- ordered In0.125Ga0.625Al0.25N (P-4m2, #115), Si on the N site (SiN) (next to 1 Al and 3 Ga), 1 in 16: PET-OMat-S (machine-learned potential) substitutional energy 4.98 eV
- Y4O (Pm-3m, #221), N on the O site (NO), 1 in 8: hybrid DFT (HSE06) (remark: doubtful: it includes the strain energy of another functional's geometry) substitutional energy 2.73 eV
- TeI4 (P-1, #2), Sb on the Te site (SbTe), 1 in 6: PET-OMat-S+D3(BJ) (machine-learned potential) substitutional energy -0.44 eV
- Pd12In3Sn (P4/mmm), Zn substituting for In (site 1 of 2), 1 in 6: r²SCAN+SOC (remark: doubtful: it includes the strain energy of another functional's geometry) substitutional energy 0.75 eV
- ordered Hg0.5Zn0.5S (P-4m2, #115), In on the Hg site (InHg), 1 in 8: DFT (LDA) (remark: doubtful: it includes the strain energy of another functional's geometry) substitutional energy 0.01 eV
- L12 Ni3Sn (Pm-3m, #221), Ir on the Ni site (IrNi), 1 in 24: DFT-PBEsol substitutional energy 0.48 eV
- Mg3BN3 (P63/mmc), As substituting for Mg (4-fold site), 1 in 18: DFT (r2SCAN) substitutional energy 5.29 eV
- TiWSi (Pnma, #62), Nb on the Ti site (NbTi), 1 in 8: DFT-PBEsol substitutional energy 0.41 eV
- trirutile Ta2VO6, Mo on the Ta site (Mo_Ta), 1 in 8: DFT (r2SCAN) (remark: not the ground state) substitutional energy 3.39 eV
- GeSi5 (Pm, #6), Al on the Ge site (AlGe), 1 in 8: DFT (r2SCAN) (remark: doubtful) substitutional energy 0.57 eV
- ordered Ga0.875Al0.125Te0.375Se0.625 (P3m1, #156), Br on the Se site (BrSe) (site 2 of 5), 1 in 15: rVV10 substitutional energy 1.00 eV
- TaSi2 (P3112), As substituting for Si, 1 in 18: OFR2 (remark: doubtful: it includes the strain energy of another functional's geometry) substitutional energy 0.55 eV